Computed values

Cu2ZnGeTe4 (I-4) by SevenNet-l3i5 (machine-learned potential) → formation energy -0.20 eV per atom
Cu<sub>3</sub>Ti<sub>5</sub> (Im-3m, #229) by DFT (LDA) → density of states within about 0.2 eV of the Fermi level 1.545 states/eV per atom
Ti<sub>3</sub>C<sub>2</sub> (R-3m, #166) by TM → formation energy -0.82 eV per atom
SnHf<sub>2</sub>Mg (P4/mmm, #123) by WC → volume 20.8 Å³ per atom
BaCs<sub>2</sub>Cl<sub>4</sub> (I4/mmm, #139) by r²SCAN+D4 → lowest optical phonon at the zone centre (negative if imaginary) -38.67 cm⁻¹, mean electronic relative permittivity 2.301, long-wavelength refractive index (mean over directions) 1.517, birefringence (extraordinary less ordinary index) 0.022
Ga<sub>4</sub>V<sub>2</sub>Sc (I4/mmm, #139) by SG4 → volume 15.1 Å³ per atom
MgSc<sub>3</sub>O (Pm-3m, #221) by DFT-r2SCAN → electron-phonon coupling constant λ 0.206, electrons' mean free path at 300 K 8.085 nm
AlTi<sub>2</sub>C (R3m, #160) by DFT (LDA) (remark: doubtful: it includes the strain energy of another functional's geometry) → formation energy -0.75 eV per atom
ordered CdSe<sub>0.5</sub>Te<sub>0.5</sub> (I-42d, #122), at a pressure of 1.5 GPa by DFT-r2SCAN (remark: without LO-TO splitting) → highest zone-center phonon frequency 189 cm⁻¹
Y2NbVO8 (I-4m2) by DD-r²SCANH → computed band gap 5.88 eV
Ge<sub>5</sub>SnS<sub>5</sub>Te (P3m1, #156) by DFT-r2SCAN (remark: doubtful: it relaxed to a cell whose proportions differ from the given one's by over 8%) → elastic constant C44 8.26 GPa, Poisson's ratio (Hill average) 0.286, longitudinal speed of sound in a polycrystal 2.626 km/s, transverse speed of sound in a polycrystal 1.437 km/s, elastic Debye temperature 161.3 K
SnIn<sub>2</sub>MgAs<sub>4</sub> (I-42m, #121), at a pressure of 0.5 GPa by PBE0+SOC → lowest optical phonon at the zone centre (negative if imaginary) 61.64 cm⁻¹
In<sub>3</sub>MoNb<sub>2</sub>Hf<sub>6</sub> (Cmmm, #65) by DFT-r2SCAN → elastic Debye temperature 272.7 K
Al<sub>3</sub>BAs<sub>4</sub> (R3m, #160) by DFT-HSE06 → computed band gap 1.07 eV
NbAlSr<sub>2</sub>O<sub>6</sub> (Fm-3m, #225), +1% biaxial strain in (110), no Poisson relaxation by DFT-PBEsol (remark: without LO-TO splitting) → highest zone-center phonon frequency 816 cm⁻¹
ZnCd<sub>2</sub>MgO<sub>4</sub> (R3m, #160), sheared by +1.8% between the [0001] and [11-20] axes by mBJ → computed smallest direct gap 1.756 eV